Calculated properties

With r²SCAN, we obtain for Sc4C2BiS (space group P-6m2) an elastic stiffness constant C11 of 227 GPa, an elastic stiffness constant C12 of 69.0 GPa, an elastic stiffness constant C13 of 51.1 GPa, an elastic stiffness constant C33 of 202 GPa and an elastic stiffness constant C44 of 57.9 GPa.

Calculations on Ba3Pd2Bi4 (space group C2/m) with r2SCAN+rVV10 yield an elastic stiffness constant C44 of 18.6 GPa, an elastic stiffness constant C55 of 25.7 GPa, an elastic stiffness constant C66 of 12.1 GPa, an elastic stiffness constant C15 of -11.4 GPa, an elastic stiffness constant C25 of -11.0 GPa and an elastic stiffness constant C35 of -6.7 GPa.

Calculations on Cu2ZnSnS4 (space group I-42m) with r²SCAN yield an elastic stiffness constant C11 of 103 GPa, an elastic stiffness constant C12 of 66.3 GPa, an elastic stiffness constant C13 of 63.8 GPa, an elastic stiffness constant C33 of 103 GPa, an elastic stiffness constant C44 of 44.0 GPa and an elastic stiffness constant C66 of 46.8 GPa.

With r2SCAN+rVV10, we obtain for Na3ErCl6 (space group P21/c) an elastic stiffness constant C46 of -0.2 GPa.